DFT results

Formula, Space group, Functional, Result
monoclinic C14H19NO, P21, r2SCAN+rVV10, hole effective mass at 5° from the a axis 7.7 m_e; hole effective mass m_h* at 5° from the (001) normal 13 m_e; hole mass along the b-axis 17 m_e
SrCa3Mn3TiO12, Amm2, r2SCAN+U, magnitude of e²qQ/h at the Ti site 22.8 MHz; highest Ti NQR frequency 4.89 MHz